First-principles data

r2SCAN gives intermetallic CaCdAl4 [F-43m, No. 216] a DOS near EF (about ±0.2 eV) of 0.450 states/eV per atom, a direction-averaged Drude plasma frequency of 6.149 eV and a direction-averaged ρλ of 11.55 10⁻¹⁶ Ω m².
LDA predicts that InGa2PAs2 [Cm, No. 8] has a conduction-band effective mass of 0.03 m_e.